Computed values

When HfCu$_2$Ni (Pmn2$_1$, orthorhombic) is calculated with PET-OMat-S (machine-learned potential), the ΔE$_{mix}$ vs. Pmmn HfNi$_3$ and Pmmn HfCu$_3$ is 1.619 meV per atom.